r2SCAN gives Al1 Cr5 (P4/mmm, tetragonal) (remark: doubtful; without LO-TO splitting) a highest zone-center phonon frequency of 325 cm⁻¹.